Simulation summary

- CaCuAs (space group P6$_3$/mmc): HSE06 + SOC undoped Seebeck coefficient with scattering by density of states (300 K) 753 μV/K, undoped Seebeck coefficient with scattering by density of states (600 K) 365 μV/K, undoped Seebeck coefficient with scattering by density of states (900 K) 250 μV/K
- LaH3 (space group Fm-3m): r2SCAN + SOC (remark: The undoped crystal's own electrons and holes change the coefficient by 10 μV/K or more up to 10¹⁸ per cm³ at 300 K, up to 10¹⁹ at 600 K and up to 10²⁰ at 900 K, and the second set's often at heavier doping and lower temperature too. Those values hang on the gap, and on giving electrons and holes the same relaxation time. r2SCAN usually makes a gap too narrow. HSE06 gives these bands a gap of 0.21 eV) undoped Seebeck coefficient with scattering by density of states (300 K) 195 μV/K, undoped Seebeck coefficient with scattering by density of states (600 K) 134 μV/K, undoped Seebeck coefficient with scattering by density of states (900 K) 110 μV/K
- BaAg$_2$GeSe$_2$S$_2$ (space group C2): r2SCAN + SOC (remark: The undoped crystal's own electrons and holes change the coefficient by 10 μV/K or more up to 10¹⁸ per cm³ at 900 K, and the second set's often at heavier doping and lower temperature too. Those values hang on the gap, and on giving electrons and holes the same relaxation time. r2SCAN usually makes a gap too narrow. HSE06 gives these bands a gap of 1.29 eV) undoped Seebeck coefficient with scattering by density of states (600 K) 119 μV/K, undoped Seebeck coefficient with scattering by density of states (900 K) 100 μV/K
- rock-salt CdS: HSE06 + SOC undoped Seebeck coefficient with scattering by density of states (900 K) -659 μV/K
- BiAsSe$_3$ (space group P2$_1$/m): r2SCAN + SOC (remark: The undoped crystal's own electrons and holes change the coefficient by 10 μV/K or more up to 10¹⁹ per cm³ at 600 K and up to 10²⁰ at 900 K, and the second set's often at heavier doping and lower temperature too. Those values hang on the gap, and on giving electrons and holes the same relaxation time. r2SCAN usually makes a gap too narrow. HSE06 gives these bands a gap of 0.67 eV) undoped Seebeck coefficient with scattering by density of states (300 K) -646 μV/K, undoped Seebeck coefficient with scattering by density of states (600 K) -281 μV/K, undoped Seebeck coefficient with scattering by density of states (900 K) -149 μV/K
- Na2PdH2 (space group I4/mmm): HSE06 + SOC undoped Seebeck coefficient with scattering by density of states (300 K) -9 μV/K, undoped Seebeck coefficient with scattering by density of states (600 K) -20 μV/K, undoped Seebeck coefficient with scattering by density of states (900 K) -26 μV/K
- rock-salt ErSb (space group Fm-3m): r2SCAN + SOC (remark: The undoped crystal's own electrons and holes change the coefficient by 10 μV/K or more up to 10²¹ per cm³ at 300 K, up to 10²¹ at 600 K and up to 10²¹ at 900 K, and the second set's often at heavier doping and lower temperature too. Those values, of which some even have their sign reversed, hang on the overlap, and on giving electrons and holes the same relaxation time. r2SCAN can close a real gap. In the DFT code and without spin-orbit coupling, HSE06 gives these bands no gap) undoped Seebeck coefficient with scattering by density of states (300 K) -4 μV/K, undoped Seebeck coefficient with scattering by density of states (600 K) -6 μV/K, undoped Seebeck coefficient with scattering by density of states (900 K) -8 μV/K
- SrIrP (space group P2$_1$3): r2SCAN + SOC (remark: The undoped crystal's own electrons and holes change the coefficient by 10 μV/K or more up to 10²¹ per cm³ at 300 K, up to 10²¹ at 600 K and up to 10²¹ at 900 K, and the second set's often at heavier doping and lower temperature too. Those values hang on the overlap, and on giving electrons and holes the same relaxation time. r2SCAN can close a real gap. HSE06 gives these bands no gap) undoped Seebeck coefficient with scattering by density of states (300 K) -9 μV/K, undoped Seebeck coefficient with scattering by density of states (600 K) -17 μV/K, undoped Seebeck coefficient with scattering by density of states (900 K) -21 μV/K
- Li$_2$IrGa (space group F$\bar{4}$3m): r2SCAN + SOC (remark: The undoped crystal's own electrons and holes change the coefficient by 10 μV/K or more up to 10²¹ per cm³ at 300 K, up to 10²¹ at 600 K and up to 10²¹ at 900 K, and the second set's often at heavier doping and lower temperature too. Those values, of which some even have their sign reversed, hang on the overlap, and on giving electrons and holes the same relaxation time. HSE06 gives these bands no gap) undoped Seebeck coefficient with scattering by density of states (300 K) -6 μV/K, undoped Seebeck coefficient with scattering by density of states (600 K) -12 μV/K, undoped Seebeck coefficient with scattering by density of states (900 K) -17 μV/K
- YPtGe2 (space group Immm): HSE06 + SOC undoped Seebeck coefficient with scattering by density of states (300 K) 0 μV/K, undoped Seebeck coefficient with scattering by density of states (600 K) 9 μV/K, undoped Seebeck coefficient with scattering by density of states (900 K) 17 μV/K
- NaCuZrS$_3$ (space group Cmcm): HSE06 + SOC undoped Seebeck coefficient with scattering by density of states (900 K) 268 μV/K
- Ga$_4$GeSb$_2$Te (space group I$\bar{4}$2m): r2SCAN + SOC (remark: The undoped crystal's own electrons and holes change the coefficient by 10 μV/K or more up to 10¹⁸ per cm³ at 600 K and up to 10¹⁹ at 900 K, and the second set's often at heavier doping and lower temperature too. Those values, of which some even have their sign reversed, hang on the gap, and on giving electrons and holes the same relaxation time. r2SCAN usually makes a gap too narrow. HSE06 gives these bands a gap of 0.74 eV) undoped Seebeck coefficient with scattering by density of states (300 K) -455 μV/K, undoped Seebeck coefficient with scattering by density of states (600 K) -272 μV/K, undoped Seebeck coefficient with scattering by density of states (900 K) -198 μV/K